When La6Sb2AsTe3 [C2/m] is calculated with LDA (remark: doubtful: it includes the strain energy of another functional's geometry), the excess enthalpy over a mechanical mixture of P4/mmm La2AsTe and P4/mmm La2SbTe is -2.155 meV per atom.